First-principles data

formula & space group & theory & result \\
\hline
TaNi & Pnma & DFT-r2SCAN & density 13.88 g/cm³; mean distance to the nearest neighbour 2.530 Å; lattice constant a 5.754 Å; lattice constant b 3.945 Å; lattice constant c 5.051 Å; mean distance from the Ni site to its 11 nearest neighbours 2.662 Å \\
C2 In4 S1 Sn1 & No. 187 & DFT-r2SCAN & density 7.119 g/cm³; mean distance to the nearest neighbour 2.536 Å; lattice constant a 3.551 Å; lattice constant c 13.54 Å; mean distance from the S site to its 6 nearest neighbours 2.756 Å \\
Ni8FeCo & Cmmm & DFT-r2SCAN & density 9.086 g/cm³; mean distance to the nearest neighbour 2.456 Å; lattice constant a 3.483 Å; lattice constant b 17.62 Å; lattice constant c 3.481 Å; mean distance from the Ni site to its 12 nearest neighbours 2.469 Å \\
S7 Sn3 Ta1 Te1 & No. 156 & r2SCAN+D3(BJ) & density 5.450 g/cm³; mean distance to the nearest neighbour 2.617 Å; lattice constant a 3.503 Å; lattice constant c 25.50 Å; mean distance from the Sn site to its 6 nearest neighbours 2.691 Å \\
Co2 Ge1 In1 & No. 225 & DFT-r2SCAN & density 9.336 g/cm³; mean distance to the nearest neighbour 2.603 Å; lattice constant a 6.011 Å; mean distance from the In site to its 8 nearest neighbours 2.603 Å \\
Ag1 Al6 Co1 Cu2 & No. 156 & DFT-r2SCAN & density 5.081 g/cm³; mean distance to the nearest neighbour 2.423 Å; lattice constant a 4.141 Å; lattice constant c 10.03 Å; mean distance from the Ag site to its 11 nearest neighbours 2.701 Å \\
K2NiH4 & I4/mmm & DFT-r2SCAN & density 2.615 g/cm³; mean distance to the nearest neighbour 1.956 Å; lattice constant a 3.762 Å; lattice constant c 12.65 Å; mean distance from the H site to its first shell of neighbours 1.782 Å \\
Ni1 P2 Ru1 Ti2 & No. 122 & DFT-HSE06 & density 6.075 g/cm³; mean distance to the nearest neighbour 2.397 Å; lattice constant a 5.582 Å; lattice constant c 11.14 Å; mean distance from the P site to its 10 nearest neighbours 2.640 Å \\